First-principles data

According to DFT (PBE), the (0 0 1) surface of NbSi6W2 [No. 12] (13.5 Å thick) has a density of states N(E) averaged over approximately E_F ± 0.2 eV of 0.437 states/eV per atom. According to DFT-LDA, an ultrathin sheet of S2Se2SnTi [No. 10] (1L) has a density of states N(E) averaged over approximately E_F ± 0.2 eV of 0.216 states/eV per atom. At the optB88-vdW level, an ultrathin sheet of Mo2ReS3Se3 [No. 8] (2 layers thick) (remark: doubtful: the cell may not be fully relaxed) shows a density of states N(E) averaged over approximately E_F ± 0.2 eV of 0.500 states/eV per atom. According to DFT (PBE), the (11-20) surface of CNNb2 [No. 166] (7.8 Å thick) has a density of states N(E) averaged over approximately E_F ± 0.2 eV of 0.402 states/eV per atom. According to DFT (PBE), the (001) surface of eta-AuSn4 [Ccce] (6.6 Å film) (remark: doubtful) has a density of states N(E) averaged over approximately E_F ± 0.2 eV of 0.424 states/eV per atom. According to DFT (PBE), the (0 0 1) surface of Ag [No. 225] (4.1 Å thick) has a density of states N(E) averaged over approximately E_F ± 0.2 eV of 0.303 states/eV per atom. According to DFT (PBE), the (1 0 0) surface of B2ScTa [No. 31] (6.3 Å thick) has a density of states N(E) averaged over approximately E_F ± 0.2 eV of 0.409 states/eV per atom. At the DFT (PBEsol) level, the (10-10) surface of SiTa2V3 [No. 194] (4.2 Å thick) shows a density of states N(E) averaged over approximately E_F ± 0.2 eV of 1.462 states/eV per atom. At the DFT (PBEsol) level, the (0 0 1) surface of CoCu2 [No. 139] (11.0 Å thick) shows a density of states N(E) averaged over approximately E_F ± 0.2 eV of 0.916 states/eV per atom, a spin polarization near the Fermi level of -61.72 % and a largest local magnetic moment (spin contribution) of 1.591 μB. At the DFT (PBEsol) level, the (100) surface of Ti8CN3 [Cmmm] (7.0 Å film) shows a density of states N(E) averaged over approximately E_F ± 0.2 eV of 0.979 states/eV per atom. According to rev-vdW-DF2, the (1 0 0) surface of rutile O2V (11.5 Å thick) has a density of states N(E) averaged over approximately E_F ± 0.2 eV of 0.484 states/eV per atom, a spin polarization near the Fermi level of 90.48 % and a largest local magnetic moment (spin contribution) of 1.291 μB. At the DFT (PBE) level, TiTaSiGe [Cm] shows a density of states N(E) averaged over approximately E_F ± 0.2 eV of 0.509 states/eV per atom and an average Fermi velocity of 4.301 10⁵ m/s. According to DFT (PBEsol), the (010) surface of MnP-type PdSi [Pnma] (5.2 Å film) has a density of states N(E) averaged over approximately E_F ± 0.2 eV of 0.398 states/eV per atom. According to DFT-LDA, a (110) thin film of AgInNaY (~8 Å thick, outermost In replaced by Zn) has a density of states N(E) averaged over approximately E_F ± 0.2 eV of 0.857 states/eV per atom. According to DFT-LDA, the (0 1 0) surface of NbO4Ti [No. 65] (6.7 Å thick) has a density of states N(E) averaged over approximately E_F ± 0.2 eV of 0.666 states/eV per atom. According to revPBE, Ge2MoSi2W [No. 38] has a density of states N(E) averaged over approximately E_F ± 0.2 eV of 0.141 states/eV per atom. At the DFT (PBEsol) level, the (100) surface of Hf2Pd [I4/mmm] (6.5 Å film) shows a density of states N(E) averaged over approximately E_F ± 0.2 eV of 0.723 states/eV per atom. At the DFT-LDA level, a (110) thin film of CdMgScSr (~8 Å thick, outermost Sr replaced by Ba) shows a density of states N(E) averaged over approximately E_F ± 0.2 eV of 1.047 states/eV per atom. At the r2SCAN meta-GGA level, SrPd2Ge2 [I4/mmm] shows a density of states N(E) averaged over approximately E_F ± 0.2 eV of 0.522 states/eV per atom. At the DFT (PBEsol) level, the (001) surface of LuNi4As2 [P42/mnm] (5.6 Å film) shows a density of states N(E) averaged over approximately E_F ± 0.2 eV of 0.981 states/eV per atom. According to DFT (PBE), the (0 1 0) surface of Si4VW [No. 65] (11.7 Å thick) has a density of states N(E) averaged over approximately E_F ± 0.2 eV of 0.585 states/eV per atom. According to DFT (PBEsol), the (10-10) surface of N2TiZr [No. 166] (3.6 Å thick) has a density of states N(E) averaged over approximately E_F ± 0.2 eV of 0.716 states/eV per atom. At the DFT (PBEsol) level, the (1 1 0) surface of In3K [No. 225] (10.7 Å thick) (remark: doubtful) shows a density of states N(E) averaged over approximately E_F ± 0.2 eV of 0.482 states/eV per atom. According to rVV10, the (10-11) surface of Mo2N [No. 166] (12.3 Å thick) has a density of states N(E) averaged over approximately E_F ± 0.2 eV of 0.635 states/eV per atom. According to DFT (PBEsol), the (10-11) surface of 3R-CaSi2 [No. 166] (19.4 Å thick) has a density of states N(E) averaged over approximately E_F ± 0.2 eV of 0.348 states/eV per atom. At the DFT (PBE) level, 1T-NiTe2 shows a density of states N(E) averaged over approximately E_F ± 0.2 eV of 0.571 states/eV per atom and an average Fermi velocity of 5.482 10⁵ m/s. At the r2SCAN meta-GGA level, PdTe2 [P-3m1] shows a density of states N(E) averaged over approximately E_F ± 0.2 eV of 0.474 states/eV per atom. At the WC level, the (001) surface of CuAuSn [I4/mmm] (19.4 Å film) shows a density of states N(E) averaged over approximately E_F ± 0.2 eV of 0.443 states/eV per atom. According to DFT (PBEsol), the (111) surface of L12 AuCu3 [Pm-3m] (10.7 Å film) has a density of states N(E) averaged over approximately E_F ± 0.2 eV of 0.365 states/eV per atom. At the DFT (PBEsol) level, the (0 0 1) surface of GaH3Zr [No. 63] (5.5 Å thick) shows a density of states N(E) averaged over approximately E_F ± 0.2 eV of 0.265 states/eV per atom. At the WC level, Ba2TiNbS6 [P-3m1] shows a density of states N(E) averaged over approximately E_F ± 0.2 eV of 0.112 states/eV per atom. At the revPBE level, a (100) thin film of Ba4Sr (~11 Å slab cut parallel to the {210} planes of the cubic parent structure) shows a density of states N(E) averaged over approximately E_F ± 0.2 eV of 0.860 states/eV per atom.